When gallium-site platinum in zinc-blende gallium monoarsenide (charge -2, spin 1/2, about Cs symmetry, nucleus: As with 1 Pt at 2.42 Å and 3 Ga at 2.43 to 2.44 Å, 2.42 Å from the atom with the most spin) is calculated with r2SCAN on HSE06 geometries, the ∫(ρ↑ − ρ↓) dV over the atom's Voronoi cell is 0.170 electrons.
When an O atom (bonded to 1 Ga and 3 Zn; 2.92 Å from the defect) at interstitial H (charge +1; as a hydroxyl; nearest metals Ga at 2.4 Å, Zn at 2.6 Å, Zn at 2.7 Å, In at 2.7 Å and Ga at 3.0 Å) in amorphous In-Ga-Zn oxide (In:Ga:Zn = 2:1:3) is calculated with r²SCAN (remark: not checked against measurements; a learned potential made the glass; without the cell's charged background, about 0.2 eV higher per unit of positive charge; with the core hole its sign may differ), the initial-state O 1s core-level binding energy shift relative to the O average in the defect-free film is 0.51 eV and the initial-state O 1s core-level shift (CLS) from the same atom's binding energy in the pristine structure is 0.33 eV.
We ran RPBE//r2SCAN+rVV10 on the reaction O-H* + SiH2Cl2 → O-SiH2Cl* + HCl (first ligand exchange) on hydroxylated bixbyite In2O3(111), with 3.4 bridging OH per nm² (1.78 nm² cell) (remark: r2SCAN+rVV10 missed its lab check on barriers; a higher saddle may lie on the way; other bonds change too; the saddle covers only part of the step) and found that its effective barrier with desorption included (largest climb from any state to a later one along the reaction path) is 0.74 eV.
We ran LAK ΔSCF on r2SCAN geometries on an N atom (bonded to 5 Ti at 1.98 to 2.12 Å; 2.2 Å from the defect's centre; 1.0 Å into the electrode from the electrode's outer plane that the polarization points towards) at a Ti vacancy (2.3 Å into the electrode from the electrode's outer plane that the polarization points towards) in a stack of o-phase Hf0.5Zr0.5O2 MIM stack (TiN(111) electrodes, O excess of 5.6 atoms nm⁻²) (remark: atoms' shifts narrowly missed their lab check; one small model of the interface; the oxide has a head-to-head domain wall) and found that its Fermi-level-referenced N 1s binding energy (calibrated with one measured line) is 396.96 eV and its N 1s core-level shift (CLS) referenced to the mean binding energy within the electrode in the absence of the defect is 0.06 eV.